Simulation summary

Task: estimate the harmonic transition-state theory on RPBE//rev-vdW-DF2 result for the reaction Al(CH3CH(CH2)CH3)(EtCp)* → Al(EtCp)* + CH3CH(CH2)CH3* on Al/Co-terminated CoAl(110).
Answer: log₁₀(k_−1/s⁻¹), reverse step, per site with θ = 1 for each reacting adsorbate, T = 300 °C -1.9

Q: What does DD-PBE0 on r2SCAN+rVV10 geometries give for BaTiO3 crystallized in a perovskite lattice ((001) film at +2% biaxial strain, space group Amm2) (remark: not checked against measurements)?
A: The computed bandgap energy is 3.91 eV.

Task: estimate the RPBE-D3//r2SCAN+rVV10 result for HNMe2 adsorbed on chlorinated monoclinic HfO2(-111), with 2.3 terminal Cl and 6.9 bridging Cl per nm² (non-dissociative adsorption, θ = 0.76 nm⁻²) (remark: not checked against measurements).
Answer: adsorption energy, negative when adsorption is favourable -0.50 eV

Task: estimate the scalar-relativistic Hartree-Fock result for a pair of neutral V and Zn atoms in vacuum (lowest-lying state found, measured from the free-atom dissociation limit) (remark: not checked against measurements).
Answer: interaction potential at an internuclear distance of 1.2 Å 40.03 eV, interaction potential at an internuclear distance of 1.3 Å 27.29 eV, interaction potential at an internuclear distance of 1.4 Å 19.08 eV, interaction potential at an internuclear distance of 1.5 Å 13.66 eV, interaction potential at an internuclear distance of 1.6 Å 9.902 eV and interaction potential at an internuclear distance of 1.8 Å 5.146 eV

Task: estimate the optB88-vdW//rev-vdW-DF2 result for Al(CH3CH(CH2)CH3)Cl2 adsorbed on Al/Sc-terminated Al3Sc(111) (remark: the same calculation in rev-vdW-DF2 missed its lab check on binding energies).
Answer: harmonic ΔG_ads at 200 °C, 10 Pa -0.60 eV, harmonic ΔG_ads at 300 °C, 10 Pa -0.32 eV and harmonic ΔG_ads at 400 °C, 10 Pa -0.05 eV

Q: What does r2SCAN+rVV10 give for wz-ZnO:Li,B with 4.17% Li and 4.17% B as percentages of all cation sites (fully relaxed, single Zn44Li2B2O48 SQS, single domain) (remark: not checked against measurements)?
A: The stiffness matrix element C11 is 207 GPa, the stiffness matrix element C12 is 126 GPa, the stiffness matrix element C13 is 111 GPa, the stiffness matrix element C33 is 221 GPa and the stiffness matrix element C44 is 39 GPa.

Task: estimate the a collision-limit estimate on ωB97M(2)//PBE0-D3(BJ) result for the gas-phase reaction [GaH2(OtBu)]2 → 2 GaH2(OtBu) (remark: not checked against measurements).
Answer: upper-limit estimate of log10(k∞ / s⁻¹) at T = 200 °C -1.4, upper-limit estimate of log10(k∞ / s⁻¹) at T = 300 °C 2.4 and upper-limit estimate of log10(k∞ / s⁻¹) at T = 400 °C 5.1

Q: What does DFT-r2SCAN give for a pair made of Mn in an interstitial position and B at a substitutional site in diamond cubic elemental silicon (charge +1, C3v symmetry, atom: the defect's B, with 4 Si and 1 Mn as neighbours)?
A: The maximum eigenvalue of the atom's 3×3 on-site Hessian block (all other atoms frozen) is 15.6 eV/Å², the on-site force constant along the intermediate principal axis (all other atoms fixed) is 8.66 eV/Å² and the minimum principal value of the onsite force-constant tensor Φii (all other atoms clamped) is 8.53 eV/Å².

Task: estimate the CCSD(T)//ωB97X-D3(BJ) result for the gas-phase dissociation Se(NH2)(OiPr) → Se(NH2) + OiPr (remark: not checked against measurements).
Answer: bond dissociation energy (BDE) at 0 K 2.41 eV

Task: estimate the r2SCAN on r2SCAN+rVV10 geometries result for 2H-MoS2 (P63/mmc) with As on 2.08% of the S sites (7.7×10²⁰ cm⁻³) (bulk layered crystal, periodic array of neutral dopants, at the undoped r2SCAN+rVV10 lattice, no spin-orbit coupling) (remark: not checked against measurements).
Answer: energy of the conduction valley at K relative to the band edge (undoped host) 0.064 eV and change on doping in the energy of the conduction valley at K relative to the band edge 0.021 eV

Task: estimate the r2SCAN ΔSCF on r2SCAN+rVV10 geometries result for a surface O atom (bonded to 3 Ti; 0.1 Å below the adsorbate-free surface's top heavy atom; one of 3 alike) beside reacted Sn(NMe2)4 (split into C6H20N3Sn (with H2 from the slab, with no bond to the surface) and C2H7N (with H from the slab, with no bond to the surface)) on (111)-oriented TiN with O on every N site of the next growth layer and H attached to one of every three such O atoms (coverage 1.08 × 10¹⁴ cm⁻²) (remark: its lab check passed, but had no case like this; an idealized termination; other products may be lower).
Answer: O 1s core-level binding energy (CLBE, Fermi-level reference, aligned to one measured peak) 530.07 eV

Task: estimate the DD-PBE0 on HSE06 geometries result for Fe on Si's site in Si2N2O in Cmc21 (charge -1, spin 5/2, about C1 symmetry, nucleus: Si with 1 O at 1.63 Å and 3 N at 1.67 to 1.74 Å, 2.98 Å from the atom with the most spin, mean of 2 alike) (remark: the isotropic part lacks core polarization).
Answer: ²⁹Si isotropic hf coupling (Axx + Ayy + Azz)/3 -2.79 MHz and ²⁹Si dipolar hyperfine coupling T (A∥ = a_iso + 2T) -0.57 MHz